Relaxed structures from a DFT study of F on O's site next to F on O's site in HfZrO4 (Pc); polar orthorhombic phase, Hf and Zr in alternate (001) planes, on the O site with 1 Hf and 2 Zr at a mean 2.11 Å and the O site with 1 Hf and 2 Zr at a mean 2.11 Å

They can include metastable forms, forms that only their symmetry keeps from distorting, and reference structures, such as a clean host or a free molecule. Many lattices were held, and may come from another functional. Learned potentials proposed many of the starting structures, and made any amorphous part.

A supercell with the defect (2 F, 24 Hf, 94 O and 24 Zr atoms, charge -1, net moment 1 μB), relaxed in HSE06:
144
Lattice="-5.2731 -10.1022 5.0861 -5.25 5.0511 -10.1482 5.2808 -5.0511 -10.1641" pbc="T T T"
Zr -0.125 -1.119 -17.771
O -1.416 -4.856 -16.517
O -1.418 0.137 -16.497
O -0.704 -2.218 -15.953
Hf -2.477 -6.185 -15.341
Hf 0.198 -3.869 -15.213
Hf -2.435 -1.197 -15.217
O -3.725 -5.202 -13.973
O -1.142 -4.989 -13.987
O -3.818 -0.198 -13.953
O -1.222 0.165 -13.965
F -4.386 -7.673 -13.896
F -1.898 -7.318 -13.557
O -4.535 -2.878 -13.404
O 0.699 -2.912 -13.384
O -1.89 -2.228 -13.447
Zr -0.043 -6.198 -12.661
Zr -2.756 -3.881 -12.67
Zr 2.502 -3.828 -12.697
Zr -0.134 -1.165 -12.687
Zr -2.77 1.184 -12.665
Zr -3.028 -8.8 -12.396
Zr -5.34 -6.437 -12.434
O 3.876 -4.893 -11.46
O -1.39 -9.918 -11.422
O 1.257 -5.227 -11.407
O -1.357 -4.867 -11.424
O -4.031 -0.173 -11.395
O -1.393 0.171 -11.41
O -3.984 -10.436 -11.337
O -3.987 -5.229 -11.34
O -0.76 -7.27 -10.959
O -3.34 -2.847 -10.865
O -5.969 -2.196 -10.861
O -0.707 -2.193 -10.854
O 1.94 -2.862 -10.847
O -3.339 2.199 -10.833
O -5.944 -7.157 -10.572
O -3.181 -8.114 -10.337
Hf -2.429 -11.276 -10.163
Hf 0.16 -8.947 -10.195
Hf 2.825 -6.237 -10.162
Hf -5.064 -8.942 -10.149
Hf -2.429 -6.231 -10.097
Hf -5.075 -3.875 -10.132
Hf 0.202 -3.856 -10.14
Hf -2.434 -1.174 -10.133
Hf -5.06 1.197 -10.132
O -1.196 -9.925 -8.901
O -3.84 -5.247 -8.855
O 1.445 -5.241 -8.894
O -1.186 -4.882 -8.897
O -6.474 -4.84 -8.872
O 4.072 -4.835 -8.949
O -3.821 -0.172 -8.87
O -6.453 0.194 -8.889
O -1.182 0.181 -8.892
O -3.859 -10.359 -8.845
O -1.918 -12.281 -8.36
O 0.694 -7.913 -8.395
O 3.346 -7.209 -8.377
O -7.188 -2.156 -8.356
O -7.26 -7.185 -8.254
O -4.554 -2.868 -8.342
O 0.725 -2.879 -8.337
O -1.917 -2.188 -8.339
O -4.56 2.212 -8.335
O -4.636 -7.995 -8.169
O -1.917 -7.172 -8.226
Zr -0.155 -11.288 -7.629
Zr -2.815 -8.915 -7.649
Zr 2.465 -8.881 -7.645
Zr -5.444 -6.255 -7.587
Zr -0.14 -6.248 -7.58
Zr -8.032 -3.862 -7.639
Zr -2.79 -3.877 -7.592
Zr 2.492 -3.88 -7.622
Zr -5.417 -1.181 -7.61
Zr -0.142 -1.178 -7.616
Zr -2.792 1.197 -7.59
O -1.4 -9.926 -6.355
O -9.3 -5.269 -6.354
O -1.409 0.166 -6.352
O -4.021 -10.298 -6.307
O 1.222 -10.287 -6.348
O -4.047 -5.242 -6.321
O 1.228 -5.224 -6.329
O -6.689 -4.865 -6.336
O -1.402 -4.864 -6.326
O -4.063 -0.189 -6.317
O -0.741 -12.338 -5.862
O -8.623 -2.844 -5.91
O -3.324 -7.925 -5.756
O 1.902 -7.901 -5.84
O -3.349 -2.851 -5.802
O 1.947 -2.857 -5.793
O -6.008 -2.2 -5.808
O -0.703 -2.194 -5.785
O -5.999 -7.242 -5.743
O -0.686 -7.242 -5.74
O -3.327 2.136 -5.741
Hf 0.164 -14.054 -5.222
Hf -5.061 -8.916 -5.066
Hf -2.437 -6.242 -5.064
Hf -5.097 -3.889 -5.077
Hf 0.193 -3.882 -5.075
Hf -2.448 -1.174 -5.084
Hf -2.398 -11.258 -5.048
Hf 0.174 -8.951 -5.025
Hf -7.711 -6.192 -5.015
O -6.386 -4.95 -3.868
O -3.821 -10.313 -3.795
O -1.208 -9.921 -3.821
O -3.794 -5.213 -3.81
O -9.163 -5.111 -3.785
O -1.181 -4.871 -3.811
O -3.791 -0.18 -3.791
O -1.191 0.178 -3.833
O -4.554 -7.934 -3.261
O -4.593 -2.858 -3.281
O 0.695 -2.892 -3.275
O -1.939 -2.184 -3.287
O -1.838 -12.321 -3.218
O -7.228 -7.219 -3.231
O -1.925 -7.222 -3.247
Zr -0.166 -1.21 -2.579
Zr -2.752 -8.948 -2.539
Zr -5.431 -6.226 -2.547
Zr -0.147 -6.238 -2.532
Zr -2.782 -3.878 -2.542
O -4.043 -10.28 -1.259
O -4.046 -5.233 -1.265
O -1.418 -4.865 -1.263
O -1.392 -9.951 -1.242
O -3.339 -7.916 -0.709
O -5.995 -7.258 -0.729
O -3.391 -2.834 -0.746
O -0.737 -2.202 -0.736
Hf -2.481 -11.262 0.046
Hf -5.089 -8.918 -0.009
Hf -2.454 -6.226 -0.004
O -3.865 -10.281 1.265
O -3.844 -5.22 1.251
O -4.577 -7.92 1.775
